Relaxed structures from a DFT study of these cases:
- an O vacancy with added H and OH near the interface of SiO2 on Si0.75Ge0.25(001) strained to Si
- an O vacancy near the interface of SiO2 on Si0.75Ge0.25(001) strained to Si

They can include metastable forms and reference structures, such as a clean host or a free molecule. Learned potentials proposed many of the starting structures, and made any amorphous part.

A periodic cell (Ge20H8O69Si113), relaxed in r2SCAN:
210
Lattice="10.8886 0 0 0 10.8886 0 0.5327 0.1803 30.2467" pbc="T T T"
O 8.333 2.707 0.246
O 2.82 8.195 0.156
Si 4.407 4.107 0.639
Si 1.666 7.096 0.598
Si 3.938 9.319 0.635
Si 1.287 1.278 0.709
Si 9.148 9.103 0.746
Si 7.254 1.564 0.762
Si 9.45 3.776 0.832
Si 7.456 7.379 0.757
Si 2.82 5.412 1.849
Si 5.586 8.204 1.944
Si 2.829 0.04 1.974
Si 8.326 5.523 1.96
Si 0.101 8.2 1.963
Si 5.686 2.765 2.055
Si 8.296 10.849 2.095
Si 0.051 2.606 2.178
Si 4.218 1.403 3.328
Si 1.505 4.07 3.319
Si 4.209 6.776 3.262
Si 1.472 9.553 3.343
Si 7.004 4.152 3.394
Si 9.702 6.805 3.372
Si 6.856 9.552 3.41
Si 9.616 1.278 3.521
Si 2.881 2.761 4.713
Ge 5.539 5.447 4.745
Si 2.873 8.175 4.654
Si 8.302 8.186 4.71
Si 8.314 2.758 4.78
Ge 0.141 5.413 4.758
Ge 0.129 10.821 4.841
Ge 5.513 10.912 4.792
Ge 1.534 6.839 6.127
Ge 6.949 6.841 6.147
Si 4.156 9.503 6.142
Ge 1.524 1.397 6.153
Ge 6.934 1.414 6.178
Si 4.195 4.08 6.159
Si 9.664 4.063 6.179
Si 9.615 9.477 6.19
Si 8.306 5.432 7.526
Si 2.866 5.452 7.534
Si 5.546 8.197 7.528
Si 11.007 8.158 7.538
Si 2.85 10.878 7.537
Si 8.298 10.886 7.543
Si 11.017 2.729 7.557
Si 5.553 2.76 7.557
Si 4.191 1.385 8.883
Si 9.641 1.371 8.915
Si 1.514 4.077 8.891
Si 6.954 4.087 8.91
Si 4.199 6.835 8.903
Si 9.651 6.796 8.888
Si 1.482 9.521 8.895
Si 6.92 9.54 8.892
Si 8.29 8.167 10.225
Si 8.302 2.737 10.299
Si 2.885 2.755 10.272
Ge 5.559 5.444 10.285
Ge 11.002 5.405 10.274
Si 2.858 8.208 10.28
Ge 5.539 10.914 10.278
Ge 11.001 10.874 10.302
Si 9.592 9.489 11.641
Ge 1.543 1.392 11.685
Ge 6.893 1.419 11.73
Si 4.223 4.073 11.707
Si 9.661 4.053 11.706
Ge 1.517 6.795 11.668
Ge 6.948 6.839 11.693
Si 4.185 9.57 11.691
Si 10.936 8.117 12.984
Si 5.558 8.245 13.039
Si 8.234 10.829 13.012
Si 11.059 2.735 13.074
Si 2.919 5.448 13.075
Si 8.281 5.396 13.055
Si 2.9 10.94 13.123
Si 5.529 2.787 13.193
Si 1.445 9.474 14.247
Si 9.612 1.311 14.271
Si 1.579 4.089 14.437
Si 9.58 6.788 14.39
Si 4.242 6.902 14.412
Si 6.951 4.143 14.545
Si 6.883 9.548 14.474
Si 4.187 1.441 14.625
Si 10.941 10.757 15.541
Si 8.347 2.631 15.743
Ge 10.987 5.441 15.711
Si 2.779 8.23 15.682
Si 8.272 8.155 15.77
Ge 5.713 5.755 15.906
Si 3.034 3.021 16.03
Ge 5.611 10.952 15.994
O 1.09 0.87 16.329
Si 10.079 3.636 16.935
Si 1.667 6.638 16.963
Si 9.535 9.622 17.001
H 2.701 5.599 17.089
Si 3.978 9.603 17.127
Si 7.447 1.062 17.268
Si 4.548 4.3 17.256
Si 0.779 2.011 17.437
O 2.276 2.654 17.5
Ge 6.983 7.141 17.523
O 8.48 10.73 17.576
O 5.775 3.301 17.715
H 3.069 10.508 17.886
H 9.738 4.039 18.308
O 10.153 8.871 18.321
O 1.191 7.074 18.47
Si 5.392 8.55 18.62
O 4.004 4.891 18.688
O 11.132 1.246 18.759
O 7.362 1.746 18.767
Si 6.679 3.186 19.053
O 7.73 4.409 19.23
O 9.652 6.395 19.235
Si 10.728 7.612 19.164
H 3.568 4.274 19.29
Si 8.077 5.995 19.399
O 6 9.851 19.452
O 4.792 7.56 19.785
Si 10.916 1.265 20.355
O 5.798 3.15 20.391
O 11.125 8.14 20.64
O 9.35 1.229 20.791
O 4.664 0.822 20.913
O 0.696 2.632 20.873
Si 5.662 10.438 20.929
O 0.71 10.797 20.944
O 7.749 6.364 20.959
O 3.279 3.05 21.066
Si 4.729 2.386 21.32
Si 4.582 7.713 21.382
O 1.607 4.996 21.622
Si 10.947 9.448 21.57
O 7.037 10.944 21.595
Si 1.825 3.377 21.738
O 3.057 7.305 21.732
Si 8.608 0.239 21.845
O 4.933 9.254 21.773
O 9.349 9.689 21.758
O 5.541 6.734 22.232
Si 7.033 6.148 22.4
Si 2.339 6.109 22.547
O 5.214 2.59 22.849
O 6.997 4.578 22.824
O 0.756 9.197 22.997
O 1.681 2.79 23.23
O 8.798 0.851 23.321
O 3.477 5.272 23.338
O 1.334 6.724 23.644
O 7.747 6.975 23.596
Si 6.204 3.505 23.752
H 2.078 3.232 23.988
Si 0.669 8.099 24.175
O 10.034 7.78 24.531
O 7.198 2.528 24.563
Si 8.083 1.182 24.721
O 5.337 4.323 24.849
Si 3.93 5.108 24.871
Si 8.596 7.232 24.949
O 7.155 10.803 25.161
O 2.75 4.194 25.52
O 1.403 8.664 25.478
O 4.066 6.549 25.573
O 9.278 1.459 25.773
O 8.736 5.824 25.753
O 7.943 8.368 25.913
O 5.423 8.825 25.958
H 2.869 10.617 26.14
Si 6.866 9.555 26.162
O 0.748 2.691 26.37
Si 4.537 7.653 26.663
Si 2.158 9.45 26.671
Si 2.025 3.571 26.827
Si 10.147 2.246 26.877
O 9.366 3.627 27.23
Si 8.972 5.205 27.232
O 3.234 8.383 27.292
O 3.108 2.631 27.57
O 5.281 4.167 27.646
O 6.914 10.183 27.661
O 1.613 4.797 27.785
O 5.399 6.845 27.781
O 1.081 9.957 27.771
O 10.177 6.051 27.94
O 5.366 1.459 27.966
O 10.355 1.2 28.103
O 7.599 5.37 28.059
Si 4.561 2.832 28.246
Si 6.018 5.452 28.336
Si 6.146 0.246 28.723
Si 0.583 5.54 28.782
Si 11.024 10.775 28.798
O 9.913 9.76 29.414
O 1.394 6.736 29.506
O 5.092 10.215 29.541
H 7.702 7.332 29.569
O 7.218 0.95 29.699
O 4.415 3.127 29.834
O 10.927 4.458 29.844
O 5.769 5.364 29.942
H 2.344 2.412 29.976
O 0.973 0.345 30.097

A periodic cell (Ge20H8O69Si113), relaxed in r2SCAN:
210
Lattice="10.8886 0 0 0 10.8886 0 0.5327 0.1803 30.2467" pbc="T T T"
O 8.331 2.715 0.249
O 2.82 8.203 0.153
Si 4.414 4.122 0.64
Si 1.663 7.108 0.599
Si 3.94 9.326 0.63
Si 1.287 1.288 0.713
Si 9.149 9.111 0.747
Si 7.254 1.572 0.765
Si 9.448 3.784 0.837
Si 7.459 7.385 0.758
Si 2.82 5.42 1.846
Si 5.586 8.209 1.94
Si 2.83 0.045 1.971
Si 8.327 5.531 1.965
Si 0.101 8.209 1.968
Si 5.689 2.775 2.057
Si 8.296 10.855 2.096
Si 0.05 2.612 2.181
Si 4.218 1.408 3.325
Si 1.506 4.076 3.318
Si 4.21 6.781 3.259
Si 1.475 9.559 3.346
Si 7.007 4.157 3.397
Si 9.704 6.812 3.375
Si 6.855 9.556 3.407
Si 9.616 1.282 3.522
Si 2.88 2.764 4.71
Ge 5.54 5.451 4.742
Si 2.874 8.175 4.654
Si 8.3 8.192 4.709
Si 8.314 2.762 4.781
Ge 0.143 5.415 4.758
Ge 0.127 10.824 4.844
Ge 5.51 10.915 4.788
Ge 1.538 6.837 6.13
Ge 6.948 6.845 6.145
Si 4.157 9.504 6.141
Ge 1.523 1.401 6.151
Ge 6.93 1.416 6.173
Si 4.198 4.08 6.153
Si 9.666 4.064 6.179
Si 9.611 9.48 6.192
Si 2.875 5.447 7.534
Si 8.306 5.434 7.521
Si 5.546 8.198 7.528
Si 11.005 8.155 7.533
Si 2.845 10.876 7.532
Si 8.29 10.892 7.543
Si 11.017 2.73 7.558
Si 5.548 2.758 7.553
Si 4.186 1.377 8.877
Si 9.635 1.374 8.914
Si 1.526 4.068 8.889
Si 6.951 4.088 8.899
Si 4.202 6.834 8.904
Si 9.654 6.791 8.886
Si 1.475 9.519 8.889
Si 6.917 9.542 8.895
Si 8.299 8.173 10.219
Si 2.875 2.727 10.276
Si 8.302 2.751 10.293
Ge 5.569 5.442 10.284
Ge 11.025 5.406 10.265
Si 2.847 8.202 10.273
Ge 5.52 10.904 10.28
Ge 10.984 10.862 10.296
Ge 1.518 1.36 11.692
Ge 6.892 1.416 11.701
Si 4.212 4.068 11.682
Si 9.685 4.061 11.691
Ge 1.509 6.808 11.684
Ge 6.965 6.849 11.681
Si 9.596 9.477 11.659
Si 4.15 9.56 11.694
Si 8.374 5.468 13.031
Si 10.942 8.121 13.038
Si 5.542 8.232 13.012
Si 8.219 10.827 12.996
Si 11.034 2.705 13.075
Si 5.523 2.779 13.146
Si 2.91 5.435 13.059
Si 2.815 10.867 13.151
Si 9.615 1.25 14.289
Si 1.554 4.078 14.409
Si 7.043 4.141 14.385
Si 4.271 6.854 14.388
Si 1.416 9.39 14.419
Si 6.866 9.534 14.435
Si 4.139 1.401 14.525
Si 9.632 6.819 14.507
Si 8.364 2.687 15.648
Ge 5.907 5.733 15.734
Si 10.883 10.728 15.702
Ge 11.076 5.416 15.815
Si 2.821 8.066 15.789
Si 8.273 8.263 15.832
Si 3.014 2.958 15.918
Ge 5.52 10.921 15.874
O 1.06 0.923 16.332
Si 4.378 4.528 16.9
Si 10.035 3.641 16.975
Si 7.168 1.287 17.068
H 3.361 5.587 17.134
Si 3.933 9.615 17.11
Si 9.279 9.864 17.205
Si 1.498 6.761 17.273
O 2.293 2.708 17.435
Si 0.79 2.059 17.458
Ge 6.907 7.192 17.482
O 8.249 0.187 17.576
H 2.976 10.533 17.79
O 0.483 7.913 17.852
H 9.587 4.031 18.324
O 6.666 2.113 18.38
O 4.956 4.12 18.381
Si 5.318 8.577 18.623
O 1.874 6.113 18.739
O 9.442 9.202 18.714
O 11.208 1.271 18.791
H 2.421 5.332 18.829
Si 6.255 3.492 19.11
Si 10.364 7.921 19.116
O 7.516 4.517 19.164
O 9.532 6.518 19.194
Si 7.964 6.076 19.385
O 5.944 9.855 19.465
O 4.748 7.54 19.776
Si 10.904 1.285 20.375
O 11.081 8.24 20.533
O 5.794 3.174 20.608
O 9.313 1.192 20.721
O 0.622 2.661 20.932
O 4.666 0.819 21.002
O 7.71 6.373 20.975
Si 5.642 10.424 20.958
O 0.713 10.847 21.002
O 3.221 2.965 21.253
Si 4.548 7.694 21.385
Si 4.695 2.369 21.469
Si 10.96 9.473 21.581
O 7.042 10.885 21.595
O 1.588 4.984 21.663
O 3.027 7.287 21.746
Si 8.6 0.251 21.846
Si 1.757 3.366 21.829
O 4.907 9.229 21.78
O 9.38 9.72 21.868
O 5.506 6.71 22.228
Si 7.002 6.143 22.42
Si 2.332 6.088 22.578
O 6.98 4.58 22.866
O 5.202 2.552 22.998
O 0.82 9.133 22.96
O 8.752 0.963 23.282
O 1.508 2.836 23.33
O 3.484 5.256 23.356
O 7.708 6.99 23.607
O 1.348 6.692 23.702
Si 6.206 3.52 23.829
H 1.972 3.239 24.071
Si 0.673 8.082 24.174
O 10.021 7.788 24.48
Si 8.095 1.218 24.727
O 7.215 2.576 24.663
O 5.35 4.376 24.907
Si 3.928 5.13 24.894
Si 8.591 7.246 24.938
O 7.184 10.818 25.148
O 1.367 8.673 25.489
O 2.757 4.212 25.552
O 4.045 6.586 25.569
O 8.744 5.84 25.745
O 9.319 1.452 25.757
O 7.96 8.386 25.911
O 5.438 8.844 25.954
H 2.839 10.637 26.102
Si 6.882 9.574 26.154
O 0.756 2.707 26.394
Si 4.537 7.681 26.658
Si 2.144 9.472 26.659
Si 10.152 2.255 26.877
Si 2.033 3.584 26.853
O 9.354 3.632 27.216
Si 8.969 5.212 27.222
O 3.238 8.424 27.282
O 3.109 2.635 27.591
O 5.276 4.178 27.657
O 6.926 10.203 27.653
O 1.626 4.81 27.813
O 5.389 6.86 27.776
O 1.082 9.983 27.771
O 10.177 6.051 27.936
O 5.372 1.469 27.97
O 7.594 5.386 28.046
O 10.344 1.215 28.112
Si 4.566 2.84 28.256
Si 6.014 5.469 28.333
Si 6.153 0.254 28.721
Si 0.578 5.553 28.79
Si 11.02 10.791 28.8
O 9.916 9.768 29.415
O 1.379 6.756 29.513
O 5.1 10.216 29.535
H 7.711 7.333 29.569
O 7.221 0.955 29.703
O 4.426 3.131 29.845
O 10.921 4.471 29.851
O 5.771 5.38 29.941
H 2.348 2.424 29.984
O 0.969 0.359 30.101

A periodic cell (Ge20H8O69Si113), relaxed in r2SCAN:
210
Lattice="10.8886 0 0 0 10.8886 0 0.5327 0.1803 30.2467" pbc="T T T"
O 8.34 2.712 0.248
O 2.826 8.201 0.151
Si 4.411 4.12 0.638
Si 1.667 7.106 0.594
Si 3.947 9.323 0.628
Si 1.29 1.287 0.709
Si 9.151 9.105 0.746
Si 7.261 1.57 0.762
Si 9.453 3.784 0.837
Si 7.462 7.382 0.756
Si 2.823 5.421 1.846
Si 5.592 8.208 1.94
Si 2.837 0.046 1.965
Si 8.331 5.529 1.963
Si 0.107 8.207 1.964
Si 5.694 2.774 2.051
Si 8.303 10.853 2.093
Si 0.061 2.616 2.178
Si 4.227 1.408 3.321
Si 1.514 4.077 3.318
Si 4.217 6.78 3.256
Si 1.483 9.559 3.337
Si 7.012 4.155 3.393
Si 9.711 6.809 3.371
Si 6.864 9.555 3.406
Si 9.627 1.281 3.515
Si 2.884 8.178 4.647
Si 2.89 2.764 4.707
Ge 5.548 5.45 4.739
Si 8.31 8.19 4.707
Si 8.325 2.76 4.774
Ge 0.15 5.416 4.756
Ge 0.14 10.825 4.837
Ge 5.52 10.915 4.784
Ge 1.535 1.398 6.148
Ge 1.546 6.842 6.12
Ge 6.959 6.842 6.142
Si 4.168 9.504 6.135
Ge 6.944 1.414 6.169
Si 4.207 4.082 6.152
Si 9.676 4.062 6.175
Si 9.626 9.479 6.184
Si 5.564 2.759 7.545
Si 8.319 5.432 7.519
Si 2.881 5.455 7.525
Si 5.558 8.197 7.522
Si 11.019 8.157 7.529
Si 2.86 10.875 7.53
Si 8.308 10.889 7.535
Si 0.141 2.728 7.553
Si 4.204 1.38 8.869
Si 9.653 1.368 8.908
Si 1.532 4.079 8.88
Si 6.965 4.084 8.897
Si 4.21 6.836 8.898
Si 9.668 6.793 8.879
Si 1.493 9.517 8.888
Si 6.936 9.538 8.885
Si 8.311 8.167 10.216
Si 2.899 2.749 10.255
Si 8.316 2.739 10.287
Ge 5.574 5.441 10.271
Ge 11.026 5.405 10.266
Si 2.867 8.206 10.279
Ge 5.55 10.908 10.266
Ge 11.007 10.862 10.294
Si 9.613 9.472 11.65
Ge 1.547 1.391 11.66
Ge 6.913 1.408 11.708
Si 4.238 4.066 11.686
Si 9.679 4.056 11.689
Ge 1.527 6.797 11.676
Ge 6.968 6.838 11.671
Si 4.191 9.573 11.685
Si 8.326 5.423 13.034
Si 10.954 8.108 13.018
Si 5.574 8.237 13.013
Si 8.245 10.819 13.002
Si 11.057 2.717 13.054
Si 2.933 5.43 13.06
Si 2.886 10.94 13.105
Si 5.555 2.781 13.16
Si 9.638 1.275 14.268
Si 1.471 9.468 14.278
Si 1.59 4.055 14.407
Si 9.611 6.766 14.443
Si 4.305 6.851 14.379
Si 7.017 4.123 14.481
Si 6.903 9.522 14.457
Si 4.199 1.438 14.574
Si 10.938 10.735 15.601
Si 8.396 2.641 15.707
Ge 11.052 5.37 15.745
Si 2.867 8.181 15.65
Ge 5.824 5.713 15.832
Si 8.306 8.197 15.819
Ge 5.599 10.931 15.921
Si 3.037 2.997 15.973
O 1.096 0.893 16.314
H 11.016 8.138 16.475
Si 1.198 7.146 16.867
Si 10.092 3.613 16.991
Si 4.315 4.559 17.112
Si 3.977 9.611 17.093
Si 9.48 9.708 17.132
Si 7.35 1.138 17.172
Si 0.827 2.004 17.462
O 2.33 2.635 17.467
Ge 6.967 7.151 17.517
O 8.411 10.87 17.626
O 3.21 5.583 17.794
H 3.031 10.509 17.813
O 5.161 3.861 18.313
H 9.676 4.028 18.34
O 6.946 1.946 18.534
O 1.096 7.243 18.512
H 3.445 6.026 18.621
Si 5.349 8.54 18.603
O 9.949 9.001 18.553
O 0.338 1.195 18.779
Si 6.429 3.345 19.152
O 7.622 4.447 19.221
O 9.605 6.428 19.267
Si 10.625 7.701 19.271
Si 8.031 6.018 19.423
O 5.943 9.821 19.464
O 4.712 7.51 19.745
Si 10.939 1.23 20.366
O 5.891 3.088 20.639
O 9.348 1.173 20.725
O 11.05 8.135 20.769
O 0.691 2.602 20.897
O 4.664 0.784 21.024
O 7.732 6.346 20.999
Si 5.651 10.397 20.955
O 0.722 10.781 21.008
O 3.287 2.986 21.224
Si 4.545 7.664 21.366
Si 4.735 2.339 21.477
O 1.597 4.965 21.626
O 7.053 10.872 21.572
O 3.018 7.272 21.717
Si 10.955 9.463 21.689
Si 1.806 3.346 21.787
O 4.931 9.187 21.772
Si 8.601 0.271 21.859
O 9.378 9.744 21.948
O 5.492 6.655 22.186
Si 6.994 6.114 22.427
Si 2.314 6.078 22.556
O 6.982 4.554 22.884
O 5.204 2.529 23.019
O 0.816 9.199 23.089
O 8.707 1.033 23.271
O 1.562 2.816 23.29
O 3.463 5.265 23.353
O 7.65 6.979 23.629
O 1.318 6.692 23.659
Si 6.194 3.509 23.853
H 2.007 3.231 24.036
Si 0.648 8.052 24.214
O 9.988 7.745 24.452
Si 8.081 1.23 24.739
O 7.187 2.58 24.723
O 5.33 4.386 24.905
Si 3.909 5.14 24.891
Si 8.562 7.226 24.944
O 7.194 10.806 25.139
O 2.74 4.219 25.544
O 4.029 6.596 25.567
O 1.313 8.538 25.587
O 9.32 1.446 25.755
O 8.72 5.821 25.751
O 7.96 8.377 25.921
O 5.441 8.842 25.947
H 2.774 10.565 26.014
Si 6.886 9.57 26.152
O 0.756 2.701 26.392
Si 4.544 7.681 26.658
Si 2.124 9.425 26.67
Si 2.031 3.58 26.848
Si 10.154 2.247 26.878
O 9.355 3.621 27.221
Si 8.969 5.2 27.227
O 3.259 8.429 27.302
O 3.117 2.633 27.574
O 6.929 10.206 27.647
O 5.285 4.172 27.655
O 1.63 4.802 27.816
O 5.406 6.852 27.761
O 1.102 9.985 27.793
O 10.182 6.045 27.924
O 5.372 1.466 27.972
O 10.347 1.205 28.11
O 7.603 5.374 28.066
Si 4.567 2.838 28.253
Si 6.021 5.463 28.334
Si 6.158 0.253 28.72
Si 0.582 5.552 28.786
Si 11.021 10.785 28.809
O 9.915 9.757 29.411
O 1.384 6.757 29.505
O 5.111 10.211 29.535
H 7.711 7.333 29.567
O 7.229 0.955 29.698
O 4.419 3.133 29.84
O 10.923 4.475 29.85
O 5.763 5.383 29.939
H 2.342 2.407 29.959
O 0.95 0.357 30.121

A periodic cell (Ge20H8O69Si113), relaxed in HSE06:
210
Lattice="10.8886 0 0 0 10.8886 0 0.5327 0.1803 30.2467" pbc="T T T"
O 2.826 8.193 0.175
O 8.329 2.713 0.274
Si 4.411 4.127 0.644
Si 1.668 7.099 0.611
Si 3.943 9.316 0.648
Si 1.286 1.275 0.717
Si 7.253 1.567 0.775
Si 7.465 7.381 0.781
Si 9.155 9.107 0.76
Si 9.444 3.781 0.856
Si 2.828 5.423 1.861
Si 2.824 0.033 1.979
Si 8.326 5.525 1.983
Si 0.103 8.2 1.974
Si 5.591 8.204 1.955
Si 5.683 2.77 2.056
Si 8.298 10.851 2.102
Si 0.059 2.609 2.182
Si 4.216 1.404 3.323
Si 1.514 4.072 3.32
Si 4.215 6.78 3.269
Si 1.477 9.549 3.349
Si 7.003 4.149 3.4
Si 9.706 6.807 3.38
Si 6.862 9.552 3.412
Si 9.623 1.279 3.52
Si 2.885 2.761 4.71
Ge 5.542 5.446 4.746
Si 2.88 8.175 4.655
Si 8.306 8.188 4.709
Si 8.32 2.758 4.775
Ge 0.148 5.41 4.757
Ge 0.132 10.82 4.841
Ge 5.513 10.914 4.785
Ge 1.529 1.396 6.149
Ge 1.541 6.837 6.123
Ge 6.954 6.84 6.144
Si 4.162 9.502 6.137
Ge 6.938 1.411 6.168
Si 4.199 4.078 6.154
Si 9.67 4.059 6.174
Si 9.618 9.475 6.188
Si 5.557 2.757 7.543
Si 8.315 5.428 7.516
Si 2.875 5.451 7.525
Si 5.551 8.197 7.521
Si 11.012 8.154 7.527
Si 2.854 10.872 7.528
Si 8.301 10.886 7.532
Si 0.133 2.727 7.55
Si 4.197 1.379 8.862
Si 9.644 1.367 8.901
Si 1.525 4.076 8.874
Si 6.96 4.08 8.89
Si 4.201 6.836 8.892
Si 9.66 6.791 8.873
Si 1.486 9.514 8.881
Si 6.929 9.536 8.88
Si 2.892 2.748 10.244
Si 8.304 8.165 10.205
Si 8.308 2.736 10.278
Ge 5.567 5.439 10.259
Ge 11.018 5.405 10.258
Si 2.858 8.204 10.27
Ge 5.542 10.907 10.258
Ge 10.999 10.86 10.283
Ge 1.539 1.389 11.646
Si 9.604 9.47 11.638
Ge 6.905 1.408 11.702
Si 4.229 4.064 11.672
Si 9.668 4.055 11.676
Ge 1.518 6.798 11.669
Ge 6.957 6.838 11.658
Si 4.178 9.573 11.674
Si 11.046 2.715 13.034
Si 2.927 5.427 13.045
Si 8.315 5.423 13.017
Si 10.944 8.113 13.009
Si 5.561 8.236 12.996
Si 8.238 10.813 12.989
Si 5.541 2.781 13.147
Si 2.875 10.938 13.092
Si 9.634 1.272 14.248
Si 1.463 9.47 14.269
Si 1.579 4.05 14.382
Si 9.597 6.769 14.423
Si 4.294 6.85 14.361
Si 6.89 9.518 14.436
Si 7.006 4.123 14.459
Si 4.184 1.436 14.556
Si 2.861 8.18 15.634
Si 10.925 10.733 15.588
Si 8.385 2.638 15.672
Ge 11.04 5.37 15.71
Ge 5.815 5.715 15.814
Si 8.283 8.188 15.798
Ge 5.587 10.927 15.896
Si 3.018 2.993 15.95
O 1.071 0.876 16.33
H 10.996 8.143 16.419
Si 1.176 7.151 16.831
Si 10.075 3.616 16.952
Si 7.337 1.142 17.139
Si 4.299 4.555 17.084
Si 3.972 9.607 17.078
Si 9.454 9.704 17.097
Si 0.806 2.013 17.449
O 2.308 2.638 17.438
Ge 6.953 7.147 17.508
O 8.394 10.872 17.588
O 3.196 5.577 17.765
H 3.027 10.507 17.79
O 5.153 3.863 18.28
H 9.643 4.045 18.291
O 6.933 1.956 18.495
O 1.064 7.244 18.47
O 9.922 8.991 18.511
H 3.425 6.008 18.595
Si 5.337 8.543 18.599
O 11.202 1.246 18.785
Si 6.412 3.345 19.125
O 7.606 4.444 19.207
Si 10.603 7.705 19.239
O 9.588 6.431 19.259
Si 8.019 6.011 19.416
O 5.926 9.823 19.457
O 4.704 7.518 19.744
Si 10.921 1.254 20.37
O 5.863 3.083 20.605
O 9.334 1.194 20.738
O 11.043 8.157 20.724
O 0.673 2.615 20.921
Si 5.638 10.4 20.946
O 4.65 0.783 21.013
O 7.724 6.329 20.993
O 0.704 10.797 20.987
O 3.27 2.981 21.226
Si 4.544 7.671 21.363
Si 4.72 2.338 21.459
O 1.595 4.967 21.648
O 7.042 10.874 21.557
O 3.022 7.267 21.714
Si 10.94 9.473 21.655
Si 1.798 3.349 21.802
O 4.919 9.194 21.766
Si 8.586 0.271 21.851
O 9.364 9.746 21.91
O 5.504 6.68 22.186
Si 6.996 6.117 22.425
Si 2.312 6.088 22.564
O 6.958 4.561 22.886
O 5.201 2.527 22.994
O 0.794 9.207 23.055
O 8.693 1 23.278
O 1.567 2.814 23.302
O 3.457 5.282 23.367
O 7.674 6.968 23.623
O 1.314 6.716 23.654
Si 6.178 3.503 23.842
H 1.992 3.243 24.049
Si 0.644 8.079 24.198
O 9.993 7.767 24.465
Si 8.069 1.227 24.739
O 7.177 2.574 24.7
O 5.304 4.354 24.903
Si 3.9 5.134 24.901
Si 8.569 7.236 24.944
O 7.179 10.816 25.163
O 2.719 4.23 25.552
O 4.044 6.583 25.58
O 1.325 8.589 25.55
O 9.309 1.463 25.746
O 8.735 5.841 25.762
O 7.949 8.386 25.909
O 5.435 8.837 25.966
H 2.794 10.589 26.052
Si 6.875 9.573 26.164
O 0.752 2.696 26.405
Si 4.537 7.675 26.669
Si 2.125 9.439 26.668
Si 10.145 2.248 26.875
Si 2.023 3.581 26.857
O 9.355 3.628 27.219
Si 8.972 5.207 27.232
O 3.243 8.42 27.292
O 3.12 2.645 27.575
O 5.3 4.166 27.666
O 6.911 10.204 27.66
O 1.616 4.789 27.833
O 5.392 6.846 27.777
O 1.087 9.979 27.786
O 10.182 6.04 27.943
O 5.358 1.465 28.002
O 10.33 1.192 28.096
O 7.602 5.385 28.06
Si 4.565 2.844 28.264
Si 6.022 5.462 28.341
Si 6.149 0.251 28.739
Si 0.576 5.543 28.805
Si 11.012 10.782 28.804
O 9.918 9.756 29.427
O 1.389 6.737 29.528
H 7.718 7.323 29.595
O 5.111 10.21 29.562
O 7.221 0.953 29.713
O 4.401 3.156 29.845
O 10.91 4.476 29.871
O 5.773 5.379 29.945
H 2.371 2.393 29.986
O 0.947 0.369 30.103
